NaLiTa2O6 [R3], point defect W_Ta (site 2 of 2), on 1 of 8 sublattice sites | GGA-PBE (remark: doubtful) | net spin magnetisation per cell 0.333 μ_B | highest spin magnetic moment among all atomic sites 0.152 μ_B
Mn2P [P-62m], (10-10) surface, 10.4 Å film | GGA-PBEsol | magnetic moment 1.26 μB/atom